Simulation summary

formula; theory; remark; result
amorphous In60Ga17Zn13W10 oxide; r²SCAN with HSE06's shift; a learned potential made the glass; "computed Eg (Tauc) 2.908 eV; n at 633 nm 2.073"
amorphous Si0.61Ti0.18P0.14Zr0.07O2.07; r²SCAN; a learned potential made the glass; total dielectric constant (electronic + ionic) 5.778
amorphous Si–C–H (25 at.% Si, 48 at.% C and 27 at.% H, ρ = 2.115 g/cm³); r²SCAN+rVV10; a learned potential made the glass; "minimum thermal conductivity κ_min at room temperature from the Cahill model 1.6 W/m-K; Cahill minimum lattice thermal conductivity κ_min at high temperature 2.3 W/m-K; P-wave velocity VP 8.69 km/s; shear wave velocity 5.35 km/s"
amorphous Al0.76Hf0.15Si0.09O1.62; r²SCAN+rVV10; a learned potential made the glass; "harmonic specific heat at 100 K 0.175 J g⁻¹ K⁻¹; harmonic specific heat at 150 K 0.298 J g⁻¹ K⁻¹; harmonic specific heat at 200 K 0.407 J g⁻¹ K⁻¹; harmonic specific heat at 250 K 0.496 J g⁻¹ K⁻¹; harmonic specific heat at room temperature 0.566 J g⁻¹ K⁻¹; harmonic specific heat at 400 K 0.662 J g⁻¹ K⁻¹"
amorphous Ge27Si20Te53; r²SCAN+rVV10; "a learned potential made the glass; its conductivities tend to be high"; "minimum thermal conductivity κ_min at room temperature from the Cahill model 0.30 W/m-K; Cahill minimum lattice thermal conductivity κ_min at high temperature 0.31 W/m-K; P-wave velocity VP 2.62 km/s; shear wave velocity 1.48 km/s"
amorphous B0.41Al0.4Si0.19O1.595; r²SCAN+rVV10; a learned potential made the glass; "minimum thermal conductivity κ_min at room temperature from the Cahill model 1.2 W/m-K; Cahill minimum lattice thermal conductivity κ_min at high temperature 1.5 W/m-K; P-wave velocity VP 6.41 km/s; shear wave velocity 3.66 km/s"
amorphous Hf76Ta24 oxide; r²SCAN; a learned potential made the glass; total dielectric constant (electronic + ionic) 20.407
amorphous Ag5Sb25Se50Te20; r²SCAN+rVV10; "a learned potential made the glass; this method failed its lab check; its conductivities tend to be low"; κAF at 600 K 0.164 W/m-K